Simulation summary

compound  symmetry  system  functional  result
Na4SnSb3  Pmm2, No. 25  element: Sb  r²SCAN+rVV10  field gradient Vzz at Sb -43.69 10²¹ V/m²; asymmetry η of the gradient at Sb 0.16; quadrupole coupling of ¹²¹Sb 573.7 MHz; frequency of ¹²¹Sb's highest NQR line 171.2 MHz
ZnSb2  P42/mnm, No. 136  -  r²SCAN+rVV10  field gradient Vzz at Sb -33.29 10²¹ V/m²; asymmetry η of the gradient at Sb 0.56; frequency of ¹²¹Sb's highest NQR line 124.33 MHz
KZnSb  P63/mmc  -  r²SCAN+rVV10  field gradient Vzz at Sb -11.23 10²¹ V/m²; asymmetry η of the gradient at Sb 0.00; frequency of ¹²¹Sb's highest NQR line 44.25 MHz
LaSbSe  P4/nmm, No. 129  -  r²SCAN+rVV10  field gradient Vzz at Sb -44.00 10²¹ V/m²; asymmetry η of the gradient at Sb 0.00; frequency of ¹²¹Sb's highest NQR line 173.3 MHz